La2CoMnO6 (space group R-3) | r²SCAN | a: 5.519 Å | c-axis lattice parameter: 13.19 Å
HfZrCr₄ (space group F4̄3m), Ti_Hf, 1 of 4 replaced | r²SCAN | a: 7.054 Å | ⟨d⟩ from the doped site to its 16 NNs: 2.941 Å | change in cell volume per atom: -1.128 %
MgSiO₃ post-perovskite, C_Si, 1 of 6 replaced | GGA-PBEsol | a: 2.712 Å | cell length b: 9.263 Å | c-axis lattice parameter: 6.868 Å | ⟨d⟩ from the doped site to its 6 NNs: 1.931 Å | change in cell volume per atom: 5.454 %
Y₃Pd₂Ga (space group P4/mmm), Ti_Y (8-fold site), 1 of 12 replaced | r²SCAN | a: 3.491 Å | c-axis lattice parameter: 10.56 Å | ⟨d⟩ from the doped site to its 8 NNs: 2.781 Å | change in cell volume per atom: -2.147 %
Co2GeSi (space group R3), Zn substituting for Ge (site 2 of 2), 1 in 8 | r²SCAN | a: 6.319 Å | c-axis lattice parameter: 15.71 Å | ⟨d⟩ from the doped site to its 13 NNs: 2.609 Å | change in cell volume per atom: 0.628 %
PdNi (space group P3m1) | GGA-PBEsol | a: 2.643 Å | c-axis lattice parameter: 8.407 Å | ρ: 10.78 g/cm^3 | average distance from each atom to its closest neighbor: 2.500 Å | shortest nearest-neighbor distance: 2.403 Å
SrRhAs (space group P6₃/mmc) | r²SCAN | a: 4.182 Å | c-axis lattice parameter: 9.156 Å
La₂Pd₆Al (space group R3̄m) | r²SCAN | a: 5.826 Å | c-axis lattice parameter: 17.55 Å | ρ: 9.109 g/cm^3 | average distance from each atom to its closest neighbor: 2.590 Å | shortest nearest-neighbor distance: 2.481 Å
Hf3Ti2C2N3 (space group Imm2) | r²SCAN | a: 3.159 Å | cell length b: 4.485 Å | c-axis lattice parameter: 15.74 Å | ρ: 10.38 g/cm^3 | average distance from each atom to its closest neighbor: 2.209 Å | shortest nearest-neighbor distance: 2.144 Å
BaMgCu₂Si₂ (space group P3̄m1), Zn_Cu, 25% Zn doping | r²SCAN | a: 4.199 Å | c-axis lattice parameter: 7.836 Å | ⟨d⟩ from the doped site to its 7 NNs: 2.670 Å | change in cell volume per atom: 2.080 %
9R-BaRuO₃ (space group R3̄m), N_O (site 1 of 2), 1 of 18 replaced | r²SCAN | a: 5.767 Å | c-axis lattice parameter: 21.58 Å | ⟨d⟩ from the doped site to its 2 NNs: 1.786 Å | change in cell volume per atom: 0.259 %
Hg₄SeTe₃ (space group Pmn2₁), Cl_Se, 1 of 4 replaced | r²SCAN | a: 9.249 Å | cell length b: 8.002 Å | c-axis lattice parameter: 7.455 Å | ⟨d⟩ from the doped site to its 4 NNs: 2.987 Å | change in cell volume per atom: 1.418 %
Fe₂GaSi (space group P4/mmm) | r²SCAN | a: 2.771 Å | c-axis lattice parameter: 5.665 Å
Hf₄MoPd (space group P4/mmm) | r²SCAN | a: 3.344 Å | c-axis lattice parameter: 10.33 Å | ρ: 13.18 g/cm^3 | average distance from each atom to its closest neighbor: 2.859 Å | shortest nearest-neighbor distance: 2.843 Å
Ti₂Sn₃SSe₉ (space group Cm) | rVV10 | a: 13.66 Å | cell length b: 3.762 Å | c-axis lattice parameter: 14.74 Å | ρ: 5.265 g/cm^3 | average distance from each atom to its closest neighbor: 2.627 Å | conventional unit cell angle β: 95.80 °
2H-SnS₂ (space group P3̄m1) | r2SCAN+D3(BJ) | a: 3.658 Å | c-axis lattice parameter: 5.945 Å | ρ: 4.406 g/cm^3 | average distance from each atom to its closest neighbor: 2.569 Å | average layer spacing d_avg: 5.945 Å; vs experiment: a = 3.646, c = 5.88 Å (CdI2 type), density 4.5 g/cm³ (288 to 298 K)
Ba₂Ru₇O₁₈ (space group P1̄), Al_O (site 3 of 9), 1 of 18 replaced | r²SCAN | a: 6.841 Å | cell length b: 7.417 Å | c-axis lattice parameter: 7.366 Å | ⟨d⟩ from the doped site to its 3 NNs: 1.835 Å | change in cell volume per atom: 1.905 %
K₂SiAs₂ (space group Ibam), Sn_Si, 1 of 10 replaced | r²SCAN | a: 7.016 Å | cell length b: 13.34 Å | c-axis lattice parameter: 6.422 Å | ⟨d⟩ from the doped site to its 4 NNs: 2.607 Å | change in cell volume per atom: 1.409 %
Ba₂BiNbO₆ (space group C2/m), Zn_Bi, 1 of 4 replaced | r²SCAN | a: 10.35 Å | cell length b: 5.994 Å | c-axis lattice parameter: 6.028 Å | ⟨d⟩ from the doped site to its 6 NNs: 2.213 Å | change in cell volume per atom: -3.651 %
WMoSe₂Te₂ (space group P3m1) | r2SCAN+D3(BJ) | a: 3.412 Å | c-axis lattice parameter: 27.21 Å
Sc₄N₂Se₃ (space group C2/m) | r²SCAN | a: 12.53 Å | cell length b: 3.686 Å | c-axis lattice parameter: 9.542 Å
stannite-type Cu₂HgSnTe₄, Sb_Sn, 1 of 4 replaced | GGA-PBEsol (remark: doubtful: the k-mesh, or the interpolation on it, may be too coarse) | a: 6.262 Å | c-axis lattice parameter: 12.12 Å
scheelite-type ZrGeO₄, Cu_Ge, 1 of 4 replaced | r²SCAN | a: 4.894 Å | c-axis lattice parameter: 10.52 Å | ⟨d⟩ from the doped site to its 4 NNs: 1.863 Å | change in cell volume per atom: 0.098 %
Y₃Ag₂Al (space group P4/mmm) | r²SCAN | a: 3.604 Å | c-axis lattice parameter: 10.96 Å